[r2SCAN+SOC] niobium titanium nitride (NbTiN) (No. 129): E_f = -0.95 eV/atom
[PBEsol] titanium ditelluride (No. 227): E_f = -0.66 eV/atom [observed: TiTe2 (P-3m1): formation enthalpy -50.9 kcal/mol]
[HSE06+D3(BJ)] Bi3SbO4F4 (No. 8): E_f = -1.81 eV/atom
[HSE06] Ga3Al2AsBi4 (Imm2): E_f = -0.10 eV/atom
[r2SCAN] Pd9Al2In (Immm): E_f = -0.58 eV/atom
[r2SCAN+D3(BJ)] Pd2Ga3 (P-3m1): E_f = -0.55 eV/atom
[r2SCAN+D3(BJ)] Na3Cd2Cl7 (I4/mmm): E_f = -1.63 eV/atom
[LDA] calcium gold phosphide (CaAu2P) (No. 8): E_f = -0.57 eV/atom
[MACE-MPA-0 (machine-learned potential)] HInS2 (No. 160): E_f = -0.40 eV/atom
[rVV10] HfPtS3Te (No. 156): E_f = -0.82 eV/atom
[r2SCAN] intermetallic TaSc2Ru3 (No. 123): E_f = -0.68 eV/atom
[PET-OMat-S (machine-learned potential)] barium zinc cadmium antimonide (Ba3ZnCdSb4) (No. 8): E_f = -0.75 eV/atom
[RPA@r2SCAN] intermetallic Pd2PtIn3 (No. 164): E_f = -0.57 eV/atom
[r2SCAN+rVV10] intermetallic NbRuNiAl (No. 216): E_f = -0.46 eV/atom
[BEEF-vdW] intermetallic LaPtGa2Al (No. 44): E_f = -0.83 eV/atom
[PET-OMAD-S (machine-learned potential)] intermetallic Nb6IrRh (No. 200): E_f = -0.34 eV/atom
[PET-MAD-S 1.6 (machine-learned potential)] Cu7AgP4 (P-43m): E_f = -0.03 eV/atom
[r2SCAN+rVV10+SOC] lead bismuth sulfide (PbBi2S4) (No. 166): E_f = -0.43 eV/atom
[TPSS] TaNbZn2 (P4/mmm): E_f = -0.04 eV/atom
[RPA@r2SCAN] intermetallic VNi2Ag (No. 123): E_f = 0.02 eV/atom
[vdW-DF2] InSbGeSe4 (No. 160): E_f = -0.36 eV/atom
[r2SCAN] zinc tantalum selenide (ZnTa2Se6) (No. 136): E_f = -0.63 eV/atom
[MS-B86bl] L12 Fe3Ga (No. 221): E_f = -0.20 eV/atom
[r2SCAN] CuGaO2 (I-42d): E_f = -1.33 eV/atom